DFT results

| formula | case | theory | length of the Zr–O bond to the leaving group [Å] | imaginary-mode frequency νi (magnitude) [cm^-1] | Zr···F distance for the bond being formed [Å] | forming bond–leaving group bond angle [°] |
|---|---|---|---|---|---|---|
| first transition structure for H3O⁺-assisted scission of the Zr-O bond of Zr(OH)3-OZr(OH)3, a molecular model of ZrO2, by HF in water | 3 further explicit waters, etchant at 1 mol/L, its parts already together, a path on which the metal first binds the new group; at this point: Zr-F forms | B3LYP-D4/C-PCM | 2.131 | 115 | 3.049 | 76 |